{"compound": "hexagonal Zr6AlTe2", "space_group": "P-62m", "method": "r2SCAN", "real relative permittivity (n² − k²) at 633 nm": -6.3, "imaginary part of the relative permittivity at 633 nm": 25}
{"compound": "tetragonal ordered La2Mg0.5Zn0.5", "space_group": "P4/mmm", "method": "r2SCAN", "real relative permittivity (n² − k²) at 633 nm": -8.3, "imaginary part of the relative permittivity at 633 nm": 25}